Within HSE06, a neutral vacancy on the Cl sublattice (site 3 of 3) in Ru2Cl5I [Amm2] (calculated in a cell of 32 atoms) (remark: doubtful: the result may owe much to the strain of another method's geometry) is found to have a DOS near E_F (about ±0.4 eV) of 0.272 states/eV per atom. Within OFR2, ZrTiPt2Si2 [Pmc2_1] (remark: doubtful: the average over energy may be far from the value at the Fermi level itself, and can even change the other way) is found to have a DOS near E_F (about ±0.4 eV) of 0.362 states/eV per atom. Within r2SCAN, substitutional Cr on the Mn site (next to 4 Fe, 4 Mn and 4 Ni) in Mn3Fe3PtNi [P4mm] (1/12 substitution) (remark: doubtful) is found to have a DOS near E_F (about ±0.4 eV) of 0.567 states/eV per atom, a spin polarisation near the Fermi level of -57.97 %, a total spin moment per cell of 50.72 μB and a largest on-site spin moment of 3.847 μB. Within PBEsol, a neutral Ni vacancy (next to 11 Ni and 1 Si) in Ni8Si [I4/mmm] (27-atom cell) is found to have a DOS near E_F (about ±0.4 eV) of 1.440 states/eV per atom, a spin polarisation near the Fermi level of -25.55 %, a total spin moment per cell of 5.954 μB and a largest on-site spin moment of 0.324 μB. Ba3CaZn4Sn4 [C2/m] was studied in PBEsol, where its DOS near E_F (about ±0.4 eV) equals 0.362 states/eV per atom. Within OFR2, a neutral Ti vacancy in HfTi4N4 [I4/m] (36-atom cell) is found to have a DOS near E_F (about ±0.4 eV) of 0.417 states/eV per atom. Within PBEsol, ScAgZn2 [Fm-3m] is found to have a DOS near E_F (about ±0.4 eV) of 0.370 states/eV per atom. A neutral vacancy on the Co sublattice in CoAl3 [Cmcm] (calculated in a cell of 24 atoms) was studied in HSE06, where its DOS near E_F (about ±0.4 eV) equals 0.236 states/eV per atom. A neutral C vacancy (next to 4 Ta and 1 Ti) in Ta3TiC3Si [Cm] (24-atom cell) was studied in HSE12s, where its DOS near E_F (about ±0.4 eV) equals 0.298 states/eV per atom. Within r2SCAN, Ti4FeRh [P4/mmm] is found to have a DOS near E_F (about ±0.4 eV) of 0.877 states/eV per atom. Within optB88-vdW, Mg3Pd4Sb [R-3m] is found to have a DOS near E_F (about ±0.4 eV) of 0.320 states/eV per atom. Substitutional C on the B site in Sc2FeIr5B2 [P4/mbm] (1/8 substitution) was studied in PBEsol, where its DOS near E_F (about ±0.4 eV) equals 0.437 states/eV per atom, its spin polarisation near the Fermi level equals -14.97 %, its total spin moment per cell equals 16.96 μB and its largest on-site spin moment equals 3.103 μB. Nb4WCr3N4 [P4mm] was studied in HSE06, where its DOS near E_F (about ±0.4 eV) equals 0.276 states/eV per atom. A neutral vacancy on the In sublattice in Au3In4 [I-43d] (calculated in a cell of 28 atoms) was studied in HSE06 (remark: doubtful), where its DOS near E_F (about ±0.4 eV) equals 0.272 states/eV per atom. A neutral Cu-on-Se antisite (next to 1 Cu and 3 Ti) in CuTi4InSe8 [I-4m2] (calculated in a cell of 28 atoms) was studied in PBEsol, where its DOS near E_F (about ±0.4 eV) equals 0.634 states/eV per atom, its spin polarisation near the Fermi level equals 25.11 %, its total spin moment per cell equals 4.769 μB and its largest on-site spin moment equals 0.534 μB. Within r2SCAN, Si substituting for Al in WAl12 [Im-3] (1 in 24) is found to have a DOS near E_F (about ±0.4 eV) of 0.293 states/eV per atom. Within HSE06, a neutral Pd interstitial in La2PdCuGe2 [P-6m2] (calculated in a cell of 24 atoms) is found to have a DOS near E_F (about ±0.4 eV) of 0.382 states/eV per atom. Neutral C in an interstitial position in Sc2NiIn [P4/mmm] (calculated in a cell of 32 atoms) was studied in HSEsol, where its DOS near E_F (about ±0.4 eV) equals 0.366 states/eV per atom. A neutral Sr-on-Au antisite in Sr2Au [I4/mcm] (24-atom cell) was studied in PBEsol, where its DOS near E_F (about ±0.4 eV) equals 0.837 states/eV per atom. HfTiSe2Te2 [P-3m1] was studied in MS1, where its DOS near E_F (about ±0.4 eV) equals 0.412 states/eV per atom. Within r2SCAN, FePt6Cu [Fm-3m] (remark: not the ground state) is found to have a DOS near E_F (about ±0.4 eV) of 0.794 states/eV per atom, a spin polarisation near the Fermi level of -7.99 % and a largest on-site spin moment of 3.543 μB. Lu substituting for Yb in YbIr2 [Fd-3m] (1 in 8) was studied in r2SCAN+rVV10, where its DOS near E_F (about ±0.4 eV) equals 0.735 states/eV per atom. Substitutional C on the B site in PdNi2B [Cmcm] (1/6 substitution) was studied in LDA+U, where its DOS near E_F (about ±0.4 eV) equals 0.447 states/eV per atom. Within HSE12s, CdPd17Te12 [Amm2] is found to have a DOS near E_F (about ±0.4 eV) of 0.400 states/eV per atom.